DFT results

trigonal PdCoFe (space group P3m1) was studied in MACE-MPA-0 (machine-learned potential), where its lowest optical-branch frequency at the BZ center (negative for an imaginary mode) equals 90.06 1/cm. Within PBE+D3(BJ), trigonal ZrS2 (space group P-3m1) is found to have a lowest optical-branch frequency at the BZ center (negative for an imaginary mode) of 157.6 1/cm.